Computed values

We ran DFT-r2SCAN on a neutral Zn interstitial in YCo2Zn [R3m] (32-atom cell, from the pure elements) and found that its E_f is 0.90 eV.

When the point defect V_{Cd} (q = 0) (site 3 of 5) in Cd₅Zn₂S₇ [Cm] (28-atom cell, chemical potentials of the pure elements) is calculated with PET-OMat-S+D3(BJ) (machine-learned potential), the E_f is 3.92 eV.

When the point defect V_{Ca} (q = 0) in CaCu₂Zn₂ [I4/mmm] (25-atom cell, chemical potentials of the pure elements) is calculated with DFT-r2SCAN, the E_f is 3.23 eV.

We ran DFT (LDA) on a neutral Se-on-S antisite (site 1 of 4) in Sn5S8Se2 [P-3m1] (45-atom cell, from the pure elements) (remark: doubtful: it includes the strain energy of another functional's geometry) and found that its E_f is 0.25 eV.

We ran DFT-PBEsol on a neutral Pt-on-Yb antisite in YbPtSb [F-43m] (24-atom cell, from the pure elements) and found that its E_f is 3.16 eV.

We ran DFT (LDA) on the point defect V_{Hf} (q = 0) in Hf₄NiSi [P4/mcc] (24-atom cell, chemical potentials of the pure elements) (remark: doubtful: it includes the strain energy of another functional's geometry) and found that its E_f is 3.89 eV.

We ran r²SCAN+D4 on the point defect V_{Li} (q = 0) (site 2 of 3) in Li₃LaAt₆ [C2] (30-atom cell, chemical potentials of the pure elements) (remark: doubtful: it includes the strain energy of another functional's geometry) and found that its E_f is 3.23 eV.

When the point defect V_{C} (q = 0) (next to 6 Mo) in NbMo₃Al₂C₂ [P3m1] (32-atom cell, chemical potentials of the pure elements) is calculated with vdW-DF3-opt1 (remark: doubtful: it includes the strain energy of another functional's geometry), the E_f is 0.42 eV.